First-principles data

| Crystal | Space group | Case | Theory | Length of the shortest H–Y bond at the defect center in a supercell of 80 lattice sites with single-k-point sampling [Å] | Average F–Y bond length (2 bonds of the defect F, 80-site supercell, single k-point) [Å] | Total spin magnetic moment [μB] |
|---|---|---|---|---|---|---|
| cubic Y2O3 | Ia-3 | F on O's site next to interstitial H, charge 0, C1 symmetry | DFT-r2SCAN | 2.181 | 2.369 | 0 |